According to WC, LiGaSe2 (space group I-42d) has an orientationally averaged effective hole mass (harmonic average) of 0.428 m₀.

At the GW (G0W0 from HSE06) level, Cu2CdGeTe4 (space group I-42m, tetragonal) (+1.6% uniaxial strain along [001]) shows a theoretical smallest valence-to-conduction band gap at the same k-point of 0.633 eV.